| Compound | Symmetry | System | Functional | Result |
|---|---|---|---|---|
| hP16-B3W | - | B-site N (N_B), 1 out of 36 | DFT-HSE06 | mean density of states in a window of roughly ±0.4 eV centred on E_F 0.131 states/eV per atom |
| Pd6Sb4Y | #187 | - | DFT-HSE06 | mean density of states in a window of roughly ±0.4 eV centred on E_F 0.325 states/eV per atom |
| Ga2La2NiPd3 | #156 | - | DFT-HSE06 | mean density of states in a window of roughly ±0.4 eV centred on E_F 0.475 states/eV per atom |
| Y4AsPSe2 | P2/m | - | DFT (LDA) | mean density of states in a window of roughly ±0.4 eV centred on E_F 0.331 states/eV per atom |
| HfTiZnGa | I-4m2 | - | DFT-r2SCAN | mean density of states in a window of roughly ±0.4 eV centred on E_F 0.712 states/eV per atom |
| MgMn6Sn6 | #191 | Sn-site Si (Si_Sn) (site 1 of 3), dopant: Si, 16.7% | DFT-PBEsol | mean density of states in a window of roughly ±0.4 eV centred on E_F 0.636 states/eV per atom; degree of spin polarisation around E_F -22.20 %; maximum site-projected spin moment 2.203 μB |
| TaNbW2Co12 | P3m1 | neutral W vacancy (site 1 of 2), 48-atom cell | DFT (LDA) | mean density of states in a window of roughly ±0.4 eV centred on E_F 1.174 states/eV per atom; degree of spin polarisation around E_F -6.92 %; total magnetization of the cell 6.801 μB; maximum site-projected spin moment 0.740 μB |
| Cu2Ga2LaMg | #12 | neutral interstitial He atom (He_i), calculated in a cell of 24 atoms | optPBE-vdW | mean density of states in a window of roughly ±0.4 eV centred on E_F 0.502 states/eV per atom |